We ran r2SCAN+rVV10 shifted to the HSE06 gap on Y₂ZnSe₄ spinel and found that its n(0) is 2.57, its high-frequency dielectric constant is 6.59, its refractive index at a wavelength of 589 nm is 2.77, its absorption threshold for vertical transitions at α = 1 μm⁻¹ is 2.53 eV, its calculated E_onset − Eg is 1.47 eV and its absorption threshold for vertical transitions at α = 10 μm⁻¹ is 3.15 eV.

When Cs₃Sr₂I₂Cl₅ in I4/mmm is calculated with r2SCAN+rVV10 shifted to the HSE06 gap, the n(0) is 1.68, the high-frequency dielectric constant is 2.84, the refractive index at a wavelength of 589 nm is 1.71, the static electronic birefringence is 0.017, the optical anisotropy Δn (589 nm) is 0.019 and the Abbe number Vd is 35.

When Ba4CdRu3O12 in C2/m is calculated with r2SCAN shifted to the HSE06 gap, the n(0) is 2.42, the high-frequency dielectric constant is 5.87, the refractive index at a wavelength of 589 nm is 2.94, the static electronic birefringence is 0.424, the optical anisotropy Δn (589 nm) is 1.273 and the absorption threshold for vertical transitions at α = 1 μm⁻¹ is 1.80 eV.

We ran r2SCAN+U shifted to the HSE06 gap on the aluminum tantalum vanadium oxide AlTaVO₆ in P4₂nm and found that its n(0) is 2.21, its high-frequency dielectric constant is 4.90, its refractive index at a wavelength of 589 nm is 2.29, its static electronic birefringence is 0.061, its optical anisotropy Δn (589 nm) is 0.059 and its Abbe number Vd is 20.

We ran r2SCAN+rVV10 shifted to the HSE06 gap on Sr₈Ge₃N₄ in Cc and found that its n(0) is 3.03, its high-frequency dielectric constant is 9.20, its refractive index at a wavelength of 589 nm is 3.64, its static electronic birefringence is 0.169, its optical anisotropy Δn (589 nm) is 0.255 and its absorption threshold for vertical transitions at α = 1 μm⁻¹ is 1.10 eV.

When C9H16ClCuNO8 in P-1 is calculated with r2SCAN+rVV10 shifted to the HSE06 gap, the n(0) is 1.59, the high-frequency dielectric constant is 2.54, the refractive index at a wavelength of 589 nm is 1.61, the static electronic birefringence is 0.124, the optical anisotropy Δn (589 nm) is 0.131 and the Abbe number Vd is 47.

When the cesium strontium vanadium fluoride CsSrVF₆ in Imma is calculated with r2SCAN+U shifted to the HSE06 gap, the n(0) is 1.48, the high-frequency dielectric constant is 2.19, the refractive index at a wavelength of 589 nm is 1.49, the static electronic birefringence is 0.038, the optical anisotropy Δn (589 nm) is 0.040 and the Abbe number Vd is 79.

We ran r2SCAN shifted to the HSE06 gap + spin-orbit coupling on TlY(SO₄)₂ in P3̄m1 and found that its n(0) is 1.63, its high-frequency dielectric constant is 2.65, its refractive index at a wavelength of 589 nm is 1.64, its static electronic birefringence is 0.020, its optical anisotropy Δn (589 nm) is 0.020 and its Abbe number Vd is 52.

When Na₃LiCuTeO₆ in C2 is calculated with r2SCAN shifted to the HSE06 gap, the n(0) is 1.74, the high-frequency dielectric constant is 3.01, the refractive index at a wavelength of 589 nm is 1.76, the static electronic birefringence is 0.107, the optical anisotropy Δn (589 nm) is 0.121 and the Abbe number Vd is 42.

When the cesium silver copper iodide CsAgCu₂I₄ in I222 is calculated with r2SCAN+rVV10 shifted to the HSE06 gap, the n(0) is 2.00, the high-frequency dielectric constant is 4.01, the refractive index at a wavelength of 589 nm is 2.08, the static electronic birefringence is 0.093, the optical anisotropy Δn (589 nm) is 0.093 and the Abbe number Vd is 18.

When the niobium chloride NbCl₅ in P2₁/c is calculated with r2SCAN+rVV10 shifted to the HSE06 gap, the n(0) is 2.10, the high-frequency dielectric constant is 4.43, the refractive index at a wavelength of 589 nm is 2.23, the static electronic birefringence is 0.144, the optical anisotropy Δn (589 nm) is 0.194 and the Abbe number Vd is 11.

When the barium yttrium indium oxide Ba₂YInO₅ in Cmc2₁ is calculated with r2SCAN shifted to the HSE06 gap, the n(0) is 1.96, the high-frequency dielectric constant is 3.83, the refractive index at a wavelength of 589 nm is 2.00, the static electronic birefringence is 0.044, the optical anisotropy Δn (589 nm) is 0.049 and the Abbe number Vd is 32.